First-principles data

Ca₄YScSe₆ (space group C2/m) was studied in BEEF-vdW, where its DOS near EF (about ±0.4 eV) equals 0.432 states/eV per atom.
Within PBEsol, La3Y3In2GaGe3 (space group C2) is found to have a DOS near EF (about ±0.4 eV) of 0.757 states/eV per atom, an arithmetic mean of the Voigt and Reuss shear moduli of 38.01 GPa, an E_Hill of 95.78 GPa, a highest Gamma-point phonon wavenumber of the calculated cell of 189.8 cm^-1, a mixing enthalpy with respect to Amm2 LaYGaGe and Amm2 LaYInGe of 4.221 meV per atom and a VRH Poisson's ratio of 0.260.
Ir6Zn3ZrAl2 (space group Immm) (-1.5% biaxial strain in the (100) plane) was studied in optB88-vdW, where its DOS near EF (about ±0.4 eV) equals 0.236 states/eV per atom.
V₄SiTe₈ (space group F-43m) was studied in rMS-RPBEl, where its DOS near EF (about ±0.4 eV) equals 0.477 states/eV per atom, its near-EF spin polarization equals -33.19 % and its largest atomic spin magnetic moment equals 1.156 Bohr magnetons.